Simulation summary

Task: estimate the PBE result for ZrSnS2Se2 in C2, no. 5 (-3% uniaxial strain along [010]).
Answer: unit-cell parameter a 8.779 Å, length of lattice vector b 10.23 Å, c 6.183 Å, density ρ 3.595 g cm⁻³, average nearest-neighbour interatomic distance 2.467 Å and minimum first-shell coordination distance d_min of Se 2.552 Å

Task: estimate the LDA result for Ge2Ga2Te5 in R3m, no. 160 (+0.75% biaxial strain in the (0001) plane).
Answer: ΔE vs. the undeformed cell 0.865 meV atom⁻¹ and ⟨σ_∥⟩ (tension positive) 0.700 GPa

Q: What does PET-OMat-S (machine-learned potential) give for ZrTiNb2N4 in R3m?
A: The min. optical phonon freq. at Γ (imag. as negative) is 105.4 1/cm.

Task: estimate the HSE06@PBE result for ordered Sn0.5Si0.5O2 in Pc, no. 7 (+3% uniaxial strain along [010]).
Answer: computed minimum direct band gap 5.163 eV

Task: estimate the PBE result for HfTi2Nb3N6 in C2/m, no. 12 (+2% uniaxial strain along [001]).
Answer: mean density of states in a window of roughly ±0.4 eV centred on E_F 0.424 states/eV per atom

Q: What does PET-OMat-S (machine-learned potential) give for La2CoAlO6 in P4/mmm (remark: without LO-TO splitting)?
A: The maximum zone-center phonon frequency (no LO-TO splitting) is 654 1/cm.

Task: estimate the PBE result for In2NiSn in P3m1, no. 156.
Answer: E_f 0.04 eV atom⁻¹

Task: estimate the PBEsol result for LiCdF3 in Pm-3m, no. 221.
Answer: bulk modulus B 64 GPa

Q: What does PBE+D3(BJ) give for CdGa2Bi2 in Cmmm, no. 65?
A: The E_f is 0.15 eV atom⁻¹.

Task: estimate the GW (G0W0@LDA) result for AlN (aluminum nitride) (-0.8% biaxial strain in the (0001) plane).
Answer: computed electronic band gap 6.23 eV
Experiment gives unstrained AlN (adamantine, P63mc) a band gap of 6.2 eV (300 K).

Task: estimate the PBE result for Ba2SrIrO6 in Fm-3m, no. 225 (remark: not the ground state; doubtful: it includes the strain energy of another functional's geometry).
Answer: E_f -2.03 eV atom⁻¹

Task: estimate the Stillinger-Weber (force field) result for a sheet of ordered MoS0.5Se1.5 (remark: without LO-TO splitting).
Answer: maximum zone-center phonon frequency (no LO-TO splitting) 468 1/cm